At the DFT-r2SCAN level, Hf₂WAu (space group P4/mmm) shows a density of states at the Fermi energy of 0.74 per eV per atom.
At the DFT-r2SCAN level, GeTaS2 (space group P63/mmc) shows a density of states at the Fermi energy of 0.30 per eV per atom.
At the DFT-r2SCAN level, TiMnCoPt (space group F4̄3m) shows a density of states at the Fermi energy of 0.40 per eV per atom.
According to DFT-r2SCAN, La₂Sn (space group I4/mmm) has a density of states at the Fermi energy of 0.45 per eV per atom.